Calculated properties

Crystal; Symmetry; System; Theory; Result
monoclinic NbVMo3; C2/c, #15; -; r2SCAN meta-GGA; "a 4.446 Å; length of lattice vector b 15.70 Å; c-axis lattice parameter 4.448 Å"
orthorhombic Ti3Se (010) surface; Cmcm, #63; d_slab = 14.1 Å; r2SCAN meta-GGA; work function φ 3.8 eV